initially bare amorphous Al2O3, after replacing 2.7 O per nm² by 2 Br each, 1.11 nm² cell; r²SCAN+rVV10 (remark: a rebuilt layer, which a real surface needn't reach; one patch of a glass that a learned potential made); highest occupied level of the slab's upper half (relative to vacuum): -7.26 eV; lowest unoccupied level of the slab's upper half (relative to vacuum): -3.51 eV
reconstructed alpha-cristobalite SiO2(101) slab with NH2, 3.7 HF per nm² adsorbed, simulation cell with a 1.63 nm² cross-section parallel to the surface; HSE06//r²SCAN+rVV10 (remark: the surface is metastable, as it has a lower form); highest occupied level of the slab's upper half (relative to vacuum): -6.51 eV; lowest unoccupied level of the slab's upper half (relative to vacuum): -0.69 eV
bare m-ZrO2(001) + 0.9 HBr(ads)/nm² in a rearranged geometry, simulation cell with a 1.07 nm² cross-section parallel to the surface; HSE06//r²SCAN+rVV10; highest occupied level of the slab's upper half (relative to vacuum): -8.26 eV; lowest unoccupied level of the slab's upper half (relative to vacuum): -2.89 eV
Br-for-OH exchanged AlN(10-10) at 6.5 per nm², with one OH on each top Al and one H on each top N before the exchange, simulation cell with a 0.93 nm² cross-section parallel to the surface; HSE06//r²SCAN+rVV10 (remark: the starting surface has a lower form); highest occupied level of the slab's upper half (relative to vacuum): -6.67 eV; lowest unoccupied level of the slab's upper half (relative to vacuum): -2.51 eV